With r²SCAN ΔSCF on r²SCAN+rVV10 geometries, we obtain for a surface N atom (bonded to 3 H and Si; donating an H bond to N, donating an H bond to O, donating an H bond to S; level with the adsorbate-free surface's top heavy atom) beside reacted MeSO3H (split into CH3O3S (with no bond to the surface) and H (on N)) on β-Si₃N₄(0001) termination carrying 6.0 NH₂ + 6.0 NH per nm² (adsorption density 0.67 nm⁻²) (remark: its lab check passed, but had no case like this; other products may be lower) a N 1s core-level binding energy (CLBE, from the surface's pre-adsorption vacuum level, aligned to one measured peak) of 404.36 eV, a N 1s binding energy shift relative to the substrate peak of 3.94 eV, an initial-state contribution to the N 1s core-level shift relative to the substrate peak of 2.87 eV and a final-state contribution to the N 1s core-level shift relative to the substrate peak of 1.07 eV. With r²SCAN ΔSCF on r²SCAN+rVV10 geometries, we obtain for a surface N atom (bonded to 2 H and Al, and to Al of the adsorbate; donating 2 H bonds to N; level with the adsorbate-free surface's top heavy atom) beside the adsorbed product of the step N-AlMe(OiPr)* + NH3 → N-Al(NH2)(OiPr)* + CH4 (earlier: AlMe2(OiPr) monomer binds at N-H and loses Me as CH4) on AlN(10-10), with one NH2 on each top Al and one H on each top N (coverage 1.08 per nm²) (remark: its lab check passed, but had no case like this; the product may have lower forms) a N 1s core-level binding energy (CLBE, from the surface's pre-adsorption vacuum level, aligned to one measured peak) of 402.72 eV, a N 1s binding energy shift relative to the substrate peak of 1.86 eV, an initial-state contribution to the N 1s core-level shift relative to the substrate peak of 0.83 eV and a final-state contribution to the N 1s core-level shift relative to the substrate peak of 1.03 eV. Calculations on an N atom (in C7H13HfN2; bonded to 2 C and Hf; accepting an H bond from O) of the adsorbed product of the step O-Hf(C5H5)(NMe2)2* + NH3 → O-Hf(C5H5)(NH2)(NMe2)* + HNMe2 (earlier: HfCp(NMe2)3 binds at O-H and loses NMe2 as HNMe2) on hydroxylated α-cristobalite SiO₂(101) (single silanols, 4.9 OH/nm²) (adsorption density 0.61 nm⁻²) with HSE06 ΔSCF on r²SCAN+rVV10 geometries (remark: its lab check passed, but had no case like this; the product may have lower forms) yield a N 1s core-level binding energy (CLBE, from the surface's pre-adsorption vacuum level, aligned to one measured peak) of 403.60 eV. With PBEsol ΔSCF on r²SCAN+rVV10 geometries, we obtain for an N atom (in N2; bonded to N, and to 3 Mo of the surface; one of 2 alike) of reacted N2O (split into N2 (on Mo) and O (on Mo)) on bare Mo(110) surface (adsorption density 0.89 nm⁻²) (remark: other products may be lower) a N 1s core-electron binding energy (CEBE) from EF on a scale anchored to one measured line of 398.56 eV. Calculations on an N atom (in FN; bonded to F, and to Ir of the surface) of reacted NF3 (split into FN (on Ir) and 2 × F (on Ir)) on bare Ir(111) surface (adsorption density 0.98 nm⁻²) with PBEsol ΔSCF on r²SCAN+rVV10 geometries (remark: its lab check passed, but had no case like this; other products may be lower) yield a N 1s core-electron binding energy (CEBE) from EF on a scale anchored to one measured line of 398.40 eV. Calculations on a surface N atom (bonded to 5 Ti, and to Si of the adsorbate; 0.2 Å above the adsorbate-free surface's top heavy atom) beside reacted SiMe3Cl (split into C3H9Si (on N and Ti) and Cl (on Ti)) on bare TiN(100) surface (adsorption density 0.86 nm⁻²) with RPBE ΔSCF on r²SCAN+rVV10 geometries (remark: its lab check passed, but had no case like this; other products may be lower) yield a N 1s core-electron binding energy (CEBE) from EF on a scale anchored to one measured line of 397.54 eV and a N 1s binding energy shift relative to the substrate peak of 0.32 eV. With r²SCAN ΔSCF on r²SCAN+rVV10 geometries, we obtain for an N atom (in C6H17HfN2O; bonded to 2 C and Hf) of the adsorbed product of the step O-Hf(NEtMe)3* + H2O → O-Hf(NEtMe)2(OH)* + HNEtMe (earlier: Hf(NEtMe)4 binds at O-H and loses NEtMe as HNEtMe) on hydroxylated monoclinic HfO2(-111), with 2.3 terminal OH and 2.3 bridging OH per nm² (coverage 0.76 per nm²) (remark: its lab check passed, but had no case like this; the product may have lower forms) a N 1s core-level binding energy (CLBE, from the surface's pre-adsorption vacuum level, aligned to one measured peak) of 402.63 eV. With r²SCAN ΔSCF on r²SCAN+rVV10 geometries, we obtain for an N atom (bonded to H and 2 C, and to Zn of the surface; donating an H bond to O) of intact adsorbed HNMe2 on bare amorphous InGaZnO4 (coverage 0.86 per nm²) (remark: its lab check passed, but had no case like this; one small patch, and a learned potential made the glass) a N 1s core-level binding energy (CLBE, from the surface's pre-adsorption vacuum level, aligned to one measured peak) of 406.11 eV. With PBEsol ΔSCF on r²SCAN+rVV10 geometries, we obtain for an N atom (in C8H24N4Ta; bonded to 2 C and Ta; N-C 1.45 Å, N-Ta 2.04 Å) of reacted Ta(NMe2)5 (split into C8H24N4Ta (on Al and Ru), C2H5N (on Al and Ru) and H (on Ru)) on bare RuAl(110) surface (adsorption density 1.00 nm⁻²) (remark: its lab check passed, but had no case like this; other products may be lower; the hole is probably overscreened in this small cell; a charge-transfer final state, so the main line may lie higher) a N 1s core-electron binding energy (CEBE) from EF on a scale anchored to one measured line of 398.46 eV. Calculations on an N atom (bonded to 2 C and Hf) of intact adsorbed Hf(NMe2)4 on bare Ru(0001) surface (adsorption density 0.99 nm⁻²) with PBEsol ΔSCF on r²SCAN+rVV10 geometries (remark: its lab check passed, but had no case like this; the hole is probably overscreened in this small cell; a charge-transfer final state, so the main line may lie higher) yield a N 1s core-electron binding energy (CEBE) from EF on a scale anchored to one measured line of 398.13 eV. With r²SCAN ΔSCF on r²SCAN+rVV10 geometries, we obtain for an N atom (in C6H4N3; bonded to N and C, and to Zr of the surface) of reacted benzotriazole (split into C6H4N3 (on Zr) and H (on O)) on monoclinic ZrO₂(1̄11) hydroxylated to 4.5 bridged OH groups/nm² (adsorption density 0.75 nm⁻²) (remark: its lab check passed, but had no case like this; other products may be lower) a N 1s core-level binding energy (CLBE, from the surface's pre-adsorption vacuum level, aligned to one measured peak) of 404.13 eV. With RPBE ΔSCF on r²SCAN+rVV10 geometries, we obtain for an N atom (bonded to 3 Si) of gaseous trisilylamine (SiH3(NSi2H6)) (one molecule in free space) a N 1s CEBE (vs. vacuum, calibrated to one measured line) of 403.80 eV and a N 1s BE shift from N with 3 bonded H neighbors in NH₃ vapor of -1.72 eV.